Calculated properties

Q: What does rMS-RPBEl give for ytterbium silver platinum antimonide (Yb$_{2}$AgPtSb$_{2}$) (space group P-4m2, no. 115)?
A: The mixing enthalpy with respect to F-43m YbPtSb and F-43m YbAgSb is 6.305 meV atom⁻¹.